When the gas-phase dissociative electron attachment e⁻ + n-C3F7 → C2F5 + CF2⁻ (parent molecule: heptafluoropropyl radical) is calculated with r²SCAN-D4//ωB97X-D3(BJ) (remark: not checked against measurements), the 0 K thermochemical limit for the reaction is 1.99 eV.